r²SCAN+rVV10 predicts that a free-standing (011) film of 8 cation layers cut from polar orthorhombic (Pca21) ZrO2 (polar axis c, with 1 HCl taken up on each face per 38 Å² cell) (remark: not checked against measurements; it may have no barrier to the lower form; only metastable) has a mean bond length of Cl bound to 1 cation (at the polarization's negative face) of 2.39 Å, a mean Bader charge of Cl bound to 1 cation (at the polarization's negative face) of -0.65 e, a mean bond length of oxygen with 2 cation neighbours on the negatively polarised face of 2.02 angstrom, a Bader charge averaged over O atoms bound to 2 cations on the face with negative polarization charge of -1.26 e, a mean bond length of oxygen with 3 cation neighbours on the negatively polarised face of 2.10 angstrom and a Bader charge averaged over O atoms bound to 3 cations on the face with negative polarization charge of -1.30 e.
r²SCAN+rVV10 predicts that a free-standing (111) slab of polar orthorhombic (Pca21) HfO$_{2}$ with 5 cation layers (polar axis c, with 1 × (O replaced by 2 Cl) on each face per 45 Å² cell) (remark: not checked against measurements) has a mean bond length of Cl bound to 1 cation (at the polarization's negative face) of 2.37 Å, a mean Bader charge of Cl bound to 1 cation (at the polarization's negative face) of -0.63 e, a mean bond length of chlorine with 3 cation neighbours on the negatively polarised face of 2.81 angstrom, a Bader charge averaged over Cl atoms bound to 3 cations on the face with negative polarization charge of -0.69 e, a mean bond length of oxygen with 3 cation neighbours on the negatively polarised face of 2.14 angstrom and a Bader charge averaged over O atoms bound to 3 cations on the face with negative polarization charge of -1.31 e.